r2SCAN predicts that the wurtzite-derived WZn3N4(110) surface (terminated by Zn over N and Zn, from the bulk band edges) has an ionization potential of 5.6 eV.